First-principles data

compound & space group & system & method & remark & result \\
\hline
reaction CH3* → CH2* + H* on Si-terminated NbSi2(10-12) precovered with 7.8 CH3 per nm² & - & in-plane cell area 1.53 nm² & r2SCAN+rVV10//rev-vdW-DF2 & the same calculation in rev-vdW-DF2 missed its lab check on clean surfaces' barriers; the surface itself rearranges; the layer rearranges into a higher form than its reference, and a lower one may exist; may include a further rebuilding of the surface & forward activation barrier from the adsorbed reactant 0.66 eV; TS energy shift, covered minus clean surface, gas-referenced 0.80 eV \\
interstitial carbon near the interface between amorphous Al₂O₃ and the underlying amorphous InGaZn₄O₇ & - & 0.1 Å into the amorphous Al2O3 from interface 2, bonded to 2 O + 1 Zn at charge +3, bonded to 1 Ga + 1 O + 1 Zn at charge 0 & TASK & one site in one model; shallow levels aren't counted; includes a wider rearrangement of the stack; a charge that is stable in HSE06 wasn't tried in r2SCAN; the defect moves or rebonds away from this site & equilibrium charge state over the entire bandgap of amorphous InGaZn₄O₇ 2 e \\
Ni(acac)2 adsorbed on Al-terminated NiAl(100) & - & acac: acetylacetonate & RPBE//rev-vdW-DF2 & the same calculation in rev-vdW-DF2 missed its lab check on binding energies & harmonic Gibbs free energy of adsorption at 10 Pa and 200 °C -2.17 eV; harmonic Gibbs free energy of adsorption at 10 Pa and 300 °C -1.81 eV; harmonic Gibbs free energy of adsorption at 10 Pa and 400 °C -1.45 eV \\
SiC & F-43m, No. 216 & C-site O at a perfect (undissociated) screw dislocation, Burgers vector 1/2⟨110⟩, line along ⟨110⟩, core structure: glide set, reconstructed with a double period, one defect per 12.3 Å of line & r2SCAN meta-GGA & not checked against measurements & charge transition level ε(+2/+1) at the dislocation core, relative to the bulk VBM 0.69 eV; charge transition level ε(+1/0) at the dislocation core, relative to the bulk VBM 1.23 eV; Fermi level above the bulk VBM at which the defect in the bulk changes between charge states +2 and +1 1.43 eV; Fermi level above the bulk VBM at which the defect in the bulk changes between charge states +1 and 0 1.69 eV \\
bulk ZnTe (F-43m) in which 3.12% of the zinc sites are occupied by aluminum (impurity density 5.6×10²⁰ cm⁻³) & - & neutral dopants in a periodic supercell, lattice constants fixed at the undoped r2SCAN+rVV10 values, without SOC & TASK on r2SCAN geometries & not checked against measurements & electron–dopant scattering potential (rms matrix element × cell volume) for states 0.90 Å⁻¹ apart and 0.44 eV from the band edge 55 eV Å³ \\
amorphous sp²-bonded BN & - & reaction B-N + H2S → B-SH + H-N of one molecule with one B-N bond, at one 1.46 Å bond picked as typical, with the attacked B bonded to 3 N, and the leaving N to 3 B at angles of 121° and 129° to the bond & transition-state theory on r2SCAN+rVV10 & not checked against measurements; the glass is a bond-switching model; may be several orders of magnitude too high; no tunnelling or back reaction & common logarithm of the rate constant in s⁻¹ at T = 25 °C, given a molecule neighboring the bond -18.2; log10 of the number of reactions per bond per second at 25 °C when equilibrated with the gas at 1 bar -18.4 \\
gas-phase electron-impact process CoCl₂·thf + e⁻ → CoCl₂ + thf⁺ + 2 e⁻ & - & thf: tetrahydrofuran & ωB97M-V//ωB97X-D3(BJ) & not checked against measurements & thermochemical onset at 0 K 10.23 eV \\
monoclinic HfO₂ & P2₁/c, No. 14 & complex formed by fluorine on the oxygen site and indium on the hafnium site, charge -1, spin 1/2, on the O site with 3 Hf at a mean 2.08 Å, about C1 symmetry, nucleus: O with 3 Hf at 2.10 to 2.16 Å and 1 In at 2.33 Å, 2.33 Å from the atom with the most spin & HSE06 hybrid DFT & this charge is never the stable one & ¹⁷O principal hyperfine coupling constant (smallest in magnitude) -111 MHz; ¹⁷O A-tensor eigenvalue of intermediate magnitude -112 MHz; principal component of A(¹⁷O) with the largest absolute value -131 MHz; core-polarization contribution to the ¹⁷O isotropic hyperfine coupling constant 3.14 MHz \\
decomposition of adsorbed Rh(CH₂CHCH₂)₃ to adsorbed Rh(CH₂CHCH₂)₂ and adsorbed CH₂CHCH₂ on the Rh(100) surface & - & - & rev-vdW-DF2 & this method missed its lab check; the path may not begin at the reactant's pose; it probably has a faster way to split; the saddle is mainly another motion than the bond's breaking; the top lies below the separated reactants or products & transition-state level on the energy profile, with the gas-phase reactant as zero -4.27 eV \\
amorphous GeS2 & - & one N2 molecule, at one cell's bottleneck, centred 2.48 Å from the nearest atom of the undisturbed glass, closest contact N to S 2.76 Å & r2SCAN on r2SCAN+rVV10 geometries & not checked against measurements; a learned potential made the glass; one of the path's saddles is unconfirmed, so the barrier may be too low & permeation barrier (highest point on the lowest-barrier path through the glass, relative to the free gas) 0.75 eV; diffusion activation energy E_D (maximum along the most favourable pathway through the glass, measured from the most stable site) 0.73 eV \\
initially bare Si(111), with adatoms and rest atoms (2×2), after adsorbing 10.4 Cl per nm² & - & removal of one surface atom as SiCl4(g), 1.53 nm² cell & HSE06//r2SCAN+rVV10 & not checked against measurements; a rebuilt layer, which a real surface needn't reach; an upper bound & E_rem, lowest value among the sites found, any ligands sourced from the surface 0.47 eV \\
Ir(100) with adsorbed cyclo-CCHCHCHCHCH & - & - & optB88-vdW//rev-vdW-DF2 & the same calculation in rev-vdW-DF2 missed its lab check & formation energy referenced to gas-phase CH₄ and H₂ 4.69 eV \\
GaAs & - & complex formed by silicon on the arsenic site and an arsenic vacancy, charge -1, spin 1/2, about C1 symmetry, nucleus: Ga with 3 As at 2.51 to 2.65 Å and 1 Ga at 2.90 Å, 3.57 Å from the atom with the most spin & HSE06 hybrid DFT & this charge is never the stable one; the isotropic part lacks core polarization & A_iso(⁶⁹Ga) 252 MHz; axial hyperfine coupling constant b of ⁶⁹Ga (with A∥ = a + 2b) 8.73 MHz \\
gaseous ZnF2 & - & name: zinc difluoride & binary-encounter-Bethe (BEB) theory on Hartree-Fock orbitals with an ωB97M-V threshold & this method missed its lab check & total electron-impact ionization cross section at the peak 4.78 Å² \\
R3m γ-InSe with 3.12% P_Se (P concentration 5.3×10²⁰ cm⁻³) & - & bulk layered, fixed cell of the undoped crystal (r2SCAN+rVV10), periodic neutral dopants, lower-half site (along z) with 3 In nearest neighbors, 3m site, SOC excluded & r2SCAN on r2SCAN+rVV10 geometries & not checked against measurements; another form is close in energy, and other methods may prefer it & shift of the valence band maximum on doping, referenced to the host atomic cores 0.125 eV; unfolded weight at the valence band edge E_v 91 %; P share of the VB edge 8.2 %; change in CBM energy due to doping, with the host atom cores as reference 0.053 eV; retained spectral weight at the conduction band minimum (CBM) 99 %; P character of the CBM 1.1 % \\
near-interface H interstitial in HfO₂/Ge(001) & - & 2.3 Å into the Ge from interface 2 (lower Ge(001) face against HfO₂), q=+1 bonding 2 Ge, q=-1 bonding 1 Ge & HSE06 hybrid DFT & one site in one model; one charge is only metastable; its depth differs with its charge; this method missed its lab check & ε(+1/-1) − E_VBM, Ge -0.26 eV; separation of the Ge conduction-band bottom from the +1/-1 charge-state transition level, E_CBM − ε 0.92 eV; +1/-1 trap level above the valence band edge of amorphous HfO₂ 1.56 eV; energy from the +1/-1 transition level up to the amorphous HfO₂ CBM 3.99 eV; ε(0/-1) − E_VBM, Ge -0.93 eV; separation of the Ge conduction-band bottom from the 0/-1 charge-state transition level, E_CBM − ε 1.60 eV \\
hexagonal La₂O₃ & P-3m1, No. 164 & complex formed by strontium on the lanthanum site and a hydrogen interstitial defect, charge 0, atom: Sr with 7 O at 2.35 to 2.97 Å and 1 H at 2.36 Å, part of the defect & PBEsol ΔSCF on r2SCAN geometries & such values missed their lab check, which had only other elements & Sr 3d BE shift referenced to the strontium-on-lanthanum defect with charge -1 0.10 eV \\
SiH3(NMe2) adsorbed on Ge(100)-(2×1), with one SH and one H on each dimer, and every SH on the same side of the row & - & coverage 0.78 per nm², intact & RPBE-D3//r2SCAN+rVV10 & not checked against measurements; at best metastable, as a reacted form is lower in r2SCAN+rVV10 & adsorption energy, negative when adsorption is favourable -0.38 eV \\
oxygen vacancy close to the Si(001)–SiO₂ interface in structural model 3 & - & 5.7 Å into the amorphous SiO2 from interface 1, total charge 0, reaction: Si-Si + NH3 → Si-NH2 + H-Si & r2SCAN + transition-state theory with a kT/h prefactor & one path at one site in one model; an end point may not be fully relaxed; may include a change elsewhere in the stack; more than one step, with one saddle converged; the path dips below its start; not checked against measurements & log10 of the ZPE-corrected forward rate constant in s⁻¹ at 125 °C -0.9; log10 of the ZPE-corrected forward rate constant in s⁻¹ at 400 °C 5.0 \\
amorphous Ga-Zn-O with Ga:Zn = 1:2 & - & O atom (neighbours Ga at 1.84 Å (which has 4 O), Zn at 1.92 Å (4 O), Zn at 2.15 Å (4 O), Zn at 2.32 Å (4 O); 2.53 Å from the defect) at an O vacancy holding one H (charge +1; as H on metal; the missing O was bonded to 4 Zn; nearest metals Zn at 1.7 Å, Zn at 2.0 Å, Zn at 2.2 Å, Zn at 2.7 Å and Zn at 3.2 Å) & r2SCAN meta-GGA & not checked against measurements; a learned potential made the glass; without the cell's charged background, about 0.2 eV higher per unit of positive charge; with the core hole its sign may differ & ΔE_B(O 1s, initial state) with respect to the pristine-film O average 0.02 eV; initial-state contribution to the O 1s binding energy shift, referenced to the same atom with no defect present 0.32 eV \\
polar Pca2₁ phase of HfO₂ with 12.5 cat.% Al and compensating vacancies on 3.12% of O sites & - & biaxially strained (-2%) (001) film, single Hf₂₈Al₄O₆₂ SQS, coherent polarization reversal by exchange of the polar and nonpolar spacer layers & DFT (PBEsol) & not checked against measurements; a more distorted form of the stress-free polar phase is lower & switching barrier E_b 17.0 meV per formula unit; ΔE between final and initial polarization states, E_final − E_initial, with dopants kept on their original sites -27.0 meV per formula unit; ½ΔP on switching, c-axis component 37.1 μC cm⁻² \\
an As dangling bond (backed by two Ga) with Se in place of the As near the interface of Al2O3 on As-terminated GaAs(001) & - & 0.7 Å into the GaAs from interface 1, the upper As-terminated (001) face of GaAs against Al2O3 & HSE06 hybrid DFT & one site in one model; one charge is only metastable; this method missed its lab check & (+2/0) charge transition level above the VBM of GaAs -0.05 eV \\
aqueous-phase deprotonation step [Sn(C₆H₄O₂)(H₂O)₂] → [Sn(C₆H₄O₂)(OH)]⁻ + H₂O + H⁺ & - & ligand, in any protonation state: catecholate & ωB97M-V/SMD//B3LYP-D4 with 12 explicit outer waters plus a DLPNO-CCSD(T) correction found without them & the same calculation in ωB97M-V/SMD missed its lab check; the method's mean absolute error on like measurements is 1.9 log units & −log K_a at 25 °C 6.1 \\
Ni₂Al₃ & P-3m1, No. 164 & V_Al–S complex, energetically preferred Al site, S adjacent to 5 Ni and 6 Al, includes forming the vacancy, S₂ gas as the sulfur source, removed atom going to pure aluminum & RPBE on rescaled r2SCAN geometries & not checked against measurements & energy of solution ΔE_sol (ZPE not included) 1.15 eV; solution energy with zero-point vibrational energy (ZPVE) evaluated at the r2SCAN level 1.16 eV \\
amorphous In-Ga-O with In:Ga = 2:1 & - & O atom (bonded to 4 In; 3.07 Å from the defect) at an O vacancy holding one H (charge -1; as H on metal; the missing O was bonded to 2 In and 1 Ga; nearest metals In at 1.6 Å, Ga at 1.8 Å, In at 2.2 Å, In at 3.5 Å and In at 3.5 Å) & LAK on r2SCAN geometries & such values missed their lab check; a learned potential made the glass; it may ionize in a larger cell; metals trap two of the electrons, and in HSE06 such forms are almost never as stable as charge +1 & ¹⁷O quadrupolar coupling constant C_Q 2.74 MHz \\
the gas-phase ligand exchange VOCl3 + Al(N(CH3)2)3 → VO(N(CH3)2)Cl2 + Al(N(CH3)2)2Cl & - & - & transition-state theory with Eckart tunneling on ωB97M-V//ωB97X-D3(BJ) & not checked against measurements; one step's saddle wasn't found in DFT; overstated, as the saddle lies below the reactants & log10 k at 100 °C (high-pressure limit, k in cm³ molecule⁻¹ s⁻¹) -11.1; log10 k at 200 °C (high-pressure limit, k in cm³ molecule⁻¹ s⁻¹) -12.3; log10 k at 300 °C (high-pressure limit, k in cm³ molecule⁻¹ s⁻¹) -13.0; log10 k at 400 °C (high-pressure limit, k in cm³ molecule⁻¹ s⁻¹) -13.4 \\
alpha-Al₂O₃ & R-3c, No. 167 & rhenium on the aluminum site, spin magnetic moments of 1 and 0 μB in charge states -3 and -4, respectively & HISS & one charge is never the lowest (negative U); an unsure charge correction; such barriers missed their lab check, and real ones can be far lower & classical electron capture barrier at charge -3 from the configuration coordinate diagram 0.10 eV; Marcus barrier for electron capture in charge state -3 0.04 eV \\
amorphous SiO2 with 1.4 free OH per nm² & - & reaction Si(tfac)4* + 4 H* (on O) → Si vacancy holding 4 H + Si(tfac)4(g) (tfac = trifluoroacetylacetonate) at a top Si atom (originally bonded to 4 O), 1.45 nm² cell & ωB97M-V//r2SCAN+rVV10 & not checked against measurements; a state may be metastable; another Si also takes a fifth neighbour, which the equation doesn't show; crowded by its periodic images; one patch of a glass that a learned potential made; the site is in a strained three-membered ring; the surface is metastable, as it has a lower form & E_des of the etch product 2.45 eV \\
InP & - & sodium on the indium site, charge -1, spin 1/2, about C3v symmetry, nucleus: In with 4 P at 2.55 to 2.56 Å, 6.18 Å from the atom with the most spin, mean of 3 alike & r2SCAN on HSE06 geometries & the isotropic part lacks core polarization; in a test radical the isotropic part was over 25% off the all-electron value & isotropic hyperfine coupling constant a_iso for ¹¹⁵In -3.80 MHz; anisotropic ¹¹⁵In hyperfine interaction constant b (A∥ = a + 2b) 3.99 MHz \\
one extra Sb atom in phosphosilicate glass whose P:Si atomic ratio is 1:8 & - & charge state 0, averaged over the lowest-energy site in each cell & r2SCAN+rVV10 on r2SCAN geometries & not checked against measurements; the glass is a bond-switching model & E_sol vs. bulk Sb 2.42 eV; formation energy with μ_Sb set to the energy of an isolated Sb atom -0.37 eV \\
*N₂H₄ → *NH₂NH + *H on (CH₃)₃CN*-precovered Mo(321), 3.0 (CH₃)₃CN* nm⁻² & - & in-plane cell area 1.67 nm² & harmonic transition-state theory on RPBE//rev-vdW-DF2 & the layer rearranges into a lower form than its reference; the layer has a lower arrangement that the search missed; the search may have missed a lower arrangement of the layer & log10 of the reverse reaction rate per site in s⁻¹ at unit coverages and 300 °C 0.4 \\
wurtzite CdS (P63mc) with In on 1.39% of the Cd sites (2.8×10²⁰ cm⁻³) & - & periodic array of neutral dopants, at the undoped r2SCAN+rVV10 lattice, no spin-orbit coupling & r2SCAN meta-GGA & the same calculation in HSE06 missed its lab check & rigid-band optical mass m*_opt along c of the undoped crystal at matched electron density 0.287 m₀; rigid-band optical mass m*_opt perpendicular to c of the undoped crystal at matched electron density 0.314 m₀ \\